Computed values

hafnium on the indium site with added hydrogen near the interface of a-HfO₂ on a-In₂O₃, 3.0 Å into the amorphous In2O3 from interface 1; DFT-r2SCAN (remark: one site in one model; not checked against measurements); E_b(H) referenced to H interstitial 4.9 Å inside a-In₂O₃, bound > 0, E_F = midgap of a-In₂O₃ -0.29 eV; E_b(H) referenced to H interstitial 4.9 Å inside a-In₂O₃, bound > 0, E_F = E_C of a-In₂O₃ -0.29 eV